Simulation summary

crystal & method & remark & result \\
\hline
amorphous indium tin silicon oxide (Sn/(In+Sn+Si) = 0.34, Si/(In+Sn+Si) = 0.26) & r2SCAN+rVV10 & a learned potential made the glass & density 5.627 g/cm³; Young's modulus 105 GPa; mean coordination of the cations 5.26; mean bond length 2.014 Å; formation energy -2.07 eV/atom \\
a-Ge–As–Te–Se (25 at.% Ge, 27 at.% As, 18 at.% Te and 30 at.% Se) & r2SCAN meta-GGA & a learned potential made the glass & static dielectric constant 14.5 \\
a-ZTO (Sn:Zn = 63:37) & r2SCAN+rVV10 & a learned potential made the glass & density 6.304 g/cm³; Young's modulus 117 GPa; mean coordination of the cations 5.36; mean bond length 2.049 Å; formation energy -1.71 eV/atom \\
amorphous Si63Al37 oxynitride with 45% N & r2SCAN meta-GGA & a learned potential made the glass & static dielectric constant 7.30 \\
amorphous silicon yttrium germanium oxide (Y/(Si+Y+Ge) = 0.15, Ge/(Si+Y+Ge) = 0.11) & r2SCAN with HSE06's shift & a learned potential made the glass & theoretical Tauc gap 6.33 eV; refractive index at 633 nm 1.559 \\
amorphous As18Se82 & r2SCAN meta-GGA & a learned potential made the glass & static dielectric constant 9.63 \\
amorphous tantalum niobium titanium zirconium oxide (Nb/(Ta+Nb+Ti+Zr) = 0.3, Ti/(Ta+Nb+Ti+Zr) = 0.23, Zr/(Ta+Nb+Ti+Zr) = 0.07) & r2SCAN with HSE06's shift & a learned potential made the glass & theoretical Tauc gap 4.20 eV; refractive index at 633 nm 2.181 \\
a-Ge–Sb–Te–S (25 at.% Ge, 32 at.% Sb, 13 at.% Te and 30 at.% S) & r2SCAN+rVV10 & a learned potential made the glass & density 4.865 g/cm³; Young's modulus 30.2 GPa; mean coordination 2.88; mean bond length 2.592 Å; formation energy -0.0623 eV/atom \\
a-SiCN (atomic ratio Si:C:N = 54:6:40, ρ = 2.548 g/cm³) & r2SCAN with HSE06's shift & a learned potential made the glass; this method failed a lab check: refractive index & refractive index at 633 nm 2.715 \\
a-Sb–Se (49 at.% Sb and 51 at.% Se) & r2SCAN with HSE06's shift & a learned potential made the glass & refractive index at 1550 nm 3.846 \\
a-Ge–Sb–Se (47 at.% Ge, 19 at.% Sb and 34 at.% Se) & r2SCAN with HSE06's shift & a learned potential made the glass & refractive index at 1550 nm 4.274 \\
amorphous zinc gallium oxide (Ga/(Zn+Ga) = 0.46) & r2SCAN meta-GGA & a learned potential made the glass & static dielectric constant 11.5 \\
amorphous silicon sodium oxide (Na/(Si+Na) = 0.2) & r2SCAN+rVV10 & a learned potential made the glass & density 2.344 g/cm³; Young's modulus 62.1 GPa; mean coordination of the cations 4.23; mean bond length 1.828 Å; formation energy -2.89 eV/atom \\
amorphous Si77Al23 oxynitride with 20% N & r2SCAN meta-GGA & a learned potential made the glass & static dielectric constant 5.65 \\
amorphous zirconium titanium silicon aluminum oxide (Ti/(Zr+Ti+Si+Al) = 0.14, Si/(Zr+Ti+Si+Al) = 0.12, Al/(Zr+Ti+Si+Al) = 0.08) & r2SCAN with HSE06's shift & a learned potential made the glass & theoretical Tauc gap 4.48 eV; refractive index at 633 nm 2.107 \\
a-SiCaON (26.3 at.% Si, 14.8 at.% Ca, 41.8 at.% O and 17.1 at.% N) & r2SCAN meta-GGA & a learned potential made the glass & static dielectric constant 8.90 \\
amorphous Ge24Se50Te26 & r2SCAN+rVV10 & a learned potential made the glass & density 4.562 g/cm³; Young's modulus 16.0 GPa; mean coordination 2.50; mean bond length 2.467 Å; formation energy -0.107 eV/atom \\
amorphous silicon boron sodium titanium oxide (B/(Si+B+Na+Ti) = 0.28, Na/(Si+B+Na+Ti) = 0.14, Ti/(Si+B+Na+Ti) = 0.05) & r2SCAN+rVV10 & a learned potential made the glass & mean coordination of the cations 3.96; mean bond length 1.741 Å; formation energy -2.80 eV/atom \\
amorphous silicon boron titanium oxide (B/(Si+B+Ti) = 0.24, Ti/(Si+B+Ti) = 0.06) & r2SCAN with HSE06's shift & a learned potential made the glass & refractive index at 633 nm 1.487 \\
a-HfAlON (20.4 at.% Hf, 19.6 at.% Al, 39.6 at.% O and 20.4 at.% N) & r2SCAN meta-GGA & a learned potential made the glass & static dielectric constant 16.5 \\
a-ZrLuYAlON (24.9 at.% Zr, 7 at.% Lu, 4.3 at.% Y, 2.7 at.% Al, 41.5 at.% O and 19.5 at.% N) & r2SCAN with HSE06's shift & a learned potential made the glass & theoretical Tauc gap 3.34 eV; refractive index at 633 nm 2.350 \\
amorphous Sb33Ge14Se53 & r2SCAN meta-GGA & a learned potential made the glass & static dielectric constant 22.1 \\
amorphous Zn-doped In$_{2}$O$_{3}$ (17 cation % Zn) & r2SCAN meta-GGA & a learned potential made the glass & static dielectric constant 15.2 \\
amorphous zirconium silicon lanthanum oxide (Si/(Zr+Si+La) = 0.24, La/(Zr+Si+La) = 0.09) & r2SCAN with HSE06's shift & a learned potential made the glass & theoretical Tauc gap 5.32 eV; refractive index at 633 nm 2.020 \\